First-principles data

single Au adatom on the Ir(111) surface
functional: transition-state theory on r2SCAN+rVV10
remark: this method missed its lab check on barriers; only a scale, as the barrier is under 3 kT
hopping rate per path in the easiest direction at 400 °C: 6.4e+10 s⁻¹

cubic AlP, substitutional magnesium on the aluminum site, chemical potentials referenced to the elemental phases
functional: HSE06
remark: not checked against measurements
defect formation enthalpy with the Fermi energy at midgap: 0.95 eV
thermodynamically stable charge state at EF = E_VBM + Eg/2: -1 e
energy of formation for net charge 0 with the electron chemical potential at the VBM: 1.70 eV
energy of formation for net charge -1 with the electron chemical potential at the VBM: 2.10 eV

a-Al2O3 with an OH site density of 7.2 sites/nm², reaction [C4H10O3Si]H* + MoO2Cl2 → [C4H10O3Si]MoO2Cl* + HCl at a full inhibitor layer of butyltrihydroxysilane (bound by Si(nBu)(OH)3 + OH* → SiC4H11O3* + H2O; 3.6 per nm²), less one molecule per cell,, slab cell with a surface area of 1.11 nm²
functional: rev-vdW-DF2//r2SCAN+rVV10
remark: not checked against measurements; an unconfirmed saddle; one patch of a glass that a learned potential made; the reference layer relaxed to a lower form; the slab has a lower form
transition-state energy relative to the separated reactants: 0.25 eV
energy barrier with respect to the adsorbed state: 1.08 eV

O-site vacancy at the (010)-plane 180° domain wall in Pca2₁ orthorhombic Hf0.5Zr0.5O2, with the tetragonal pattern reversed and the polar layers in register, which is locally Pbca, cations ordered in planes that alternate along c, at +1% biaxial strain across the polar axis, charge +2, defect at (0.25, 0.25, 0.25) of the non-polar parent's cell, 4-fold O site, one defect per 53 Å² of wall, wall moving with oxygen crossing the cation plane
functional: r2SCAN+rVV10
remark: not checked against measurements; uncorrected for its images' field, which can attract the wall
energy barrier for the domain wall to step through the defect in the easier direction: 1.233 eV
activation energy for the domain wall to step through the defect (harder direction): 1.241 eV
overall energy barrier for the domain wall to pass the defect, easier direction: 1.233 eV
overall activation energy for the domain wall to cross the defect, harder direction: 1.297 eV

the gas-phase abstraction ZnCl2 + CH3 → ZnCl + CH3Cl
functional: ωB97M-V//ωB97X-D3(BJ)
298 K reaction enthalpy: 73.1 kJ/mol
reaction free energy ΔG at 100 °C and 1 bar: 69.7 kJ/mol
reaction free energy ΔG at 200 °C and 1 bar: 69.0 kJ/mol
reaction free energy ΔG at 300 °C and 1 bar: 68.6 kJ/mol
reaction free energy ΔG at 400 °C and 1 bar: 68.3 kJ/mol

initial complex formed between NbI5 and SiF2 in the gas phase en route to the insertion product Nb(SiF2I)I4, singlet state
functional: PBE0-D3(BJ)//ωB97X-D3(BJ)
remark: not checked against measurements
ΔH_298 with respect to the isolated reactants: -35.2 kJ/mol

MnP-type NiSi (Pnma), Ge on Si's site
functional: r2SCAN
remark: not checked against measurements
relaxation volume ΔV_rel: 2.8 Å3
formation energy sensitivity to equibiaxial tensile strain in the (001) plane, ∂E_form/∂ε: -34 meV/%
slope of defect formation energy vs. axial tensile strain, uniaxial stress in the [100] direction: -12 meV/%

thermal ALD cycle [RhCl(CO)2]2/purge/O3/purge for Rh growth on Rh(111), doses: 10 Pa for 2 s then 100 Pa for 10 s, with 5 s purges
functional: a mean-field microkinetic model on RPBE//rev-vdW-DF2 (worse than guessing on published processes)
remark: this model missed its lab check; the model has no sink for the precursor's carbon, so any that stays limits growth; unlimited, CVD-like growth from an endless supply of gas
net Rh growth per cycle at 400 °C: 2400 atoms/nm²

hydroxylated monoclinic ZrO2(-111), with 4.5 bridging OH per nm², H2O adsorbed on a full inhibitor layer of aniline (bound by aniline + OH* → C6H6N* + H2O; 2.3 per nm²), 1.33 nm² cell
functional: transition-state theory on optB88-vdW//r2SCAN+rVV10
remark: r2SCAN+rVV10 missed its lab check on layers' densities and losses
Arrhenius E_des for intact molecular desorption at 250 °C: 0.76 eV
lg(k_des/s⁻¹), molecular desorption, T = 150 °C: 7.2
lg(k_des/s⁻¹), molecular desorption, T = 250 °C: 8.9
lg(k_des/s⁻¹), molecular desorption, T = 350 °C: 10.1
lg(k_des/s⁻¹), molecular desorption, T = 450 °C: 10.9

aqueous [Hf(C3H6NO2)(OH)3(H2O)], distorted octahedral, singlet, ligand bound by 1 amine N and 1 carboxyl O; ligand, in any protonation state: β-alaninate
functional: B3LYP-D4/C-PCM with no outer waters
maximum harmonic frequency ω_max: 3858 cm-1

gas-phase dissociation V(O)Me → VO + CH3
functional: PBE0-D3(BJ)//ωB97X-D3(BJ)
remark: not checked against measurements
energy required to break the bond at T = 0 K: 2.19 eV

SiO2 glass, one Ar atom, at the bottleneck of one simulation cell, within a ring of 7 Si and 7 O, centered 2.08 Å from the nearest atom of the unperturbed glass, shortest contact Ar···O 2.70 Å
functional: r2SCAN on r2SCAN+rVV10 geometries
remark: not checked against measurements; a learned potential made the glass
energy barrier for permeation from the gas phase to the highest saddle point on the most favourable path through the glass: 1.21 eV
energy barrier for diffusion along the easiest path through the glass (highest point minus lowest-energy site): 1.26 eV

N vacancy near the interface of Si3N4 on polar GaN surfaces, 5.3 Å into amorphous Si3N4 from interface 2 (N face, (000-1), of GaN), site bonded to 3 Si
functional: HSE06
remark: one site in one model; this method missed its lab check
one third of the trace of the 29Si hyperfine tensor A, atom with the most spin, charge state 0: -633.9 MHz

reaction SiH2(NH2)⁺(g) → SiH2⁺(g) + NH2(g)
functional: ωB97M-V//ωB97X-D3(BJ)
remark: not checked against measurements
dissociation energy D_0: 5.82 eV

O-site vacancy in amorphous quaternary In–Ga–Zn–O, In:Ga:Zn = 1:1:4
functional: HSE06 (relaxed in HSE06)
remark: a learned potential made the glass; not checked against measurements; the RPA puts such levels lower in energy; some of its traps are shallow in r2SCAN, and may ionise in a larger cell
site-to-site standard deviation of the +2/0 thermodynamic transition level: 0.36 eV
standard deviation among sites of the charge-state transition level (+2/0), after any energetically downhill hop in either charge state: 0.33 eV
site-to-site standard deviation of the ε(+2/0) charge-transition level, both charge states at the same site: 0.24 eV

oxygen vacancy near the a-Al2O3/a-InGa3Zn2O8 interface, 2.6 Å into the amorphous InGa3Zn2O8 from interface 1, total charge 0, reaction: the O vacancy + H2 → 2 H on its cations
functional: RPBE + transition-state theory with a kT/h prefactor
remark: one path at one site in one model; not checked against measurements
log10(kf/s⁻¹) with zero-point energy correction at 125 °C: -0.1
log10(kf/s⁻¹) with zero-point energy correction at 400 °C: 5.5
base-10 logarithm of the reverse rate constant (s⁻¹) including zero-point energy at 125 °C: 2.3
base-10 logarithm of the reverse rate constant (s⁻¹) including zero-point energy at 400 °C: 6.8

bilayer of a-SiO2 on top of a-InGaZnO4, In atom (bonded to 5 O at 1.98 to 2.24 Å; 0.2 Å into the amorphous SiO2 from the interface) in a stack
functional: PBEsol ΔSCF on HSE06 geometries
remark: atoms' shifts narrowly missed their lab check; one small model of the interface; includes this model's interface dipole
In 3d binding energy shift relative to the average inside the amorphous InGaZnO4: 0.30 eV
initial-state contribution to the In 3d core-level shift relative to the mean line inside the amorphous InGaZnO4: 0.00 eV
ΔBE(In 3d) from final-state screening (vs. a-InGaZnO4 interior average): 0.30 eV

cubic ZrN, substitutional iridium on the zirconium site
functional: RPBE
remark: not checked against measurements
diagonal component of the isotropic elastic dipole tensor, P11 = P22 = P33 (positive for lattice expansion): -3.6 eV

Ga2O3 in the amorphous phase, Ga atom (bonded to 4 O; to 5 O without the defect; 2.23 Å from the defect) at interstitial H (charge +1; as a hydroxyl; nearest metals Ga at 2.2 Å, Ga at 2.3 Å, Ga at 2.6 Å, Ga at 2.9 Å and Ga at 2.9 Å)
functional: r2SCAN
remark: such values missed their lab check; a learned potential made the glass; includes a lasting rearrangement of the glass
⁷¹Ga quadrupolar coupling constant C_Q: -20.0 MHz
asymmetry parameter of the nuclear quadrupole interaction: 0.88

capture of a free electron by vapor-phase GaCl2(NC4H8) with dissociation to GaCl2⁻ + NC4H8, ligand: pyrrolidino
functional: r2SCAN-D4//ωB97X-D3(BJ)
remark: not checked against measurements
minimum energy thermochemically required for the reaction at 0 K: -0.12 eV

aniline adsorbed on bare monoclinic HfO2(001), non-dissociative adsorption, θ = 0.95 nm⁻²
functional: rev-vdW-DF2//r2SCAN+rVV10
remark: the surface is metastable, as it has a lower form
E_ads (negative for stable adsorption): -1.43 eV

H-terminated Si(110) except at the reaction site, reaction SiH2Cl2(g) → SiHCl2* + H* (dissociative adsorption) at two bonded surface atoms (bare Ge and bare Ge), lateral cell area of 1.25 nm²
functional: transition-state theory on HSE06-D3(BJ)//r2SCAN+rVV10 with a CCSD(T) cluster correction
remark: r2SCAN+rVV10 missed its lab check on barriers
log₁₀ of the first-order rate constant for reaction from the adsorbed state, in s⁻¹, at 800 °C: 8.0
log₁₀ of the first-order rate constant for reaction from the adsorbed state, in s⁻¹, at 1000 °C: 8.6

W2N (I4_1/amd, tetragonal), randomly placed Al atoms on W sites, W-site fraction 9%, overall site fraction 6.2/100
functional: PBEsol
ρ_calc: 16.6 g/cm^3
relative volume difference from the pristine crystal with the same number of sites (uncertain by 0.5 percentage points or more): -0.7 %

adatom of Ti on the Se face of free-standing Janus 2H-MoSSe monolayer
functional: rev-vdW-DF2
remark: the same atoms are lower as another defect; not checked against measurements
formation energy in the 0 charge state from hcp Ti: 3.31 eV

β-Si3N4(0001) with NH2 and NH coverages of 6.0 and 6.0 nm⁻², etch step (*N)2(*NH)Si(CF3) + HCl(g) → (*N)2(*NH)SiCl + CHF3(g) (HCl replacing CF3), 1.50 nm² slab model
functional: RPBE//r2SCAN+rVV10
remark: r2SCAN+rVV10 missed its lab check on barriers
reaction barrier measured from the adsorbed initial state: 2.25 eV
transition-state energy relative to the separated reactants: 2.25 eV
reverse activation energy relative to the adsorbed products: 3.55 eV

O interstitial in amorphous In-Ga-Zn-O (In:Ga:Zn = 4:2:3), at a site where it rests at charge 0 as a peroxide ion, with O bonded to Ga at 1.89 Å, Zn at 2.09 Å, and O bonded to Ga at 2.05 Å, Zn at 2.25 Å, In at 2.40 Å, Fermi level at the conduction band minimum, against ½O2
functional: HSE06
remark: a learned potential made the glass; not checked against measurements, and a related check on crystals missed; one site in one model
ΔEf (charge 0): 0.84 eV
ΔEf (charge -2): -0.25 eV

gaseous WO(OMe), name: methoxooxotungsten
functional: ωB97M-V//ωB97X-D3(BJ)
remark: not checked against measurements
vertical IE: 8.52 eV
vertical electron affinity EA_v: 1.44 eV

anatase cell of 16 TiO2 units with yttrium replacing 1 of the titanium atoms and 1 H in the interstices, lowest arrangement found, stress-free, space group Pm, the ideal anatase cell's axes a ≤ b, single domain at 0 K and fixed strain
functional: LDA
remark: the same calculation in r2SCAN+rVV10 missed its lab check; the cell is polar, so this may be a frozen ferroelectric's response; its symmetry isn't settled
dielectric constant along a between fields of ±1 MV/cm: 52.1
field-induced polarization along a at 1 MV/cm: 4.53 μC/cm2
energy storage density at 1 MV/cm along the a axis: 2.12 J/cm³

clean Si(001)-2×1, with one As atom just under the site, reaction PH3(g) → PH2* + H* (dissociative adsorption) at the two atoms of one dimer (bare Si and bare Si), 2.36 nm² cell
functional: transition-state theory on rev-vdW-DF2//r2SCAN+rVV10
remark: r2SCAN+rVV10 missed its lab check on barriers
decadic logarithm of the rate per available site in 1/s, from the gas phase over the barrier, at 1 Torr and 400 °C: 4.4
decadic logarithm of the rate per available site in 1/s, from the gas phase over the barrier, at 1 Torr and 600 °C: 3.9
decadic logarithm of the rate per available site in 1/s, from the gas phase over the barrier, at 1 Torr and 800 °C: 3.7
decadic logarithm of the rate per available site in 1/s, from the gas phase over the barrier, at 1 Torr and 1000 °C: 3.5
log₁₀ of the first-order rate constant for reaction from the adsorbed state, in s⁻¹, at 400 °C: 7.4
log₁₀ of the first-order rate constant for reaction from the adsorbed state, in s⁻¹, at 600 °C: 8.6

amorphous InGaZnO4 quenched at 270 K/ps, In atom (with a share of the trapped electrons; neighbours O at 1.99, 2.20 and 2.21 Å; nearest metal Zn at 2.53 Å; 4.02 Å from the defect) at interstitial H (charge -1; as a hydroxyl; nearest metals Zn at 2.1 Å, Ga at 2.3 Å, Ga at 2.5 Å, In at 2.9 Å and In at 3.2 Å)
functional: LAK on r2SCAN geometries
remark: such values missed their lab check, which had only other elements; a learned potential made the glass; metals trap two of the electrons, and in HSE06 such forms are almost never as stable as charge +1; includes a lasting rearrangement of the glass; the sign means little, as η is near 1
¹¹⁵In quadrupolar coupling constant C_Q: -370 MHz
asymmetry parameter of the nuclear quadrupole interaction: 0.99

bare Si(100), with buckled dimers (p(2×2)), band of the Si-N stretch of N bonded to two C, Hf and Si (mixed with the skeletal bend at N bonded to two C, Hf and Si; one mode per cell) at the reacting site after the step Hf(NEtMe)4 → Hf(NEtMe)3* + NEtMe*, 1.2 nm² cell
functional: rev-vdW-DF2
remark: not checked against measurements; the product may have lower forms
infrared intensity I⊥ (per cell, field perpendicular to the surface plane): 4.8 km/mol

NF3 adsorbed on AlN(0001), with NH2 on three in four of the top Al atoms and NH3 on the rest, coverage 1.00 per nm², intact
functional: r2SCAN+rVV10
remark: not checked against measurements; the slab has an unscreened polarization field
E_ads (negative for stable adsorption): -0.20 eV